Simulation summary

Calculations on a (11-20)-oriented surface of Pb3SnS3Se (space group No. 160) (film thickness 10.4 Å) with HISS+SOC (remark: doubtful: the cell's symmetry or starting geometry may have kept it from a lower structure) yield an ionization potential (IP) of 4.99 eV.
With DFT (PBEsol), we obtain for Mo substituting for W (next to 2 Se and 4 Te) in a sheet of W2SeTe3 (1 in 12) (remark: doubtful) an ionization potential (IP) of 4.96 eV.
With HSE06 hybrid DFT, we obtain for a (100)-oriented surface of In5P2As3 (space group No. 5) (film thickness 4.7 Å) an ionization potential (IP) of 4.95 eV.
Calculations on a (010)-oriented surface of GdSeO3Cl (space group No. 62) (film thickness 7.0 Å) with HSE06 hybrid DFT yield an ionization potential (IP) of 8.14 eV.
Calculations on a (110)-oriented surface of potassium indium selenide KInSe (space group No. 63) (film thickness 11.8 Å) with TASK yield an ionization potential (IP) of 3.81 eV.
With HISS, we obtain for a (11-20)-oriented surface of KInSbH (space group No. 160) (film thickness 6.8 Å) an ionization potential (IP) of 4.30 eV.
With DFT-LDA, we obtain for a (100)-oriented surface of indium aluminum antimonide In3Al2Sb5 (space group No. 119) (film thickness 6.8 Å) an ionization potential (IP) of 4.83 eV.
With HSEsol, we obtain for a (001)-oriented surface of celestite (SrSO4) (film thickness 6.9 Å) an ionization potential (IP) of 8.39 eV.
With HISS, we obtain for a (110)-oriented surface of In2PSb (space group No. 122) (film thickness 6.6 Å) an ionization potential (IP) of 5.40 eV.
With r2SCAN meta-GGA, we obtain for a neutral vacant Br site (Va_{Br}) in a sheet of LuH2Br (32-site supercell) an ionization potential (IP) of 4.21 eV.
With r²SCAN+SOC, we obtain for the (100) surface of GaB2P3 (space group Imm2) (8.4 Å film) an ionization potential (IP) of 5.66 eV.
With MS1, we obtain for a free-standing 2D crystal of CuAsO2 (space group No. 2) (layer count 3) an ionization potential (IP) of 4.48 eV.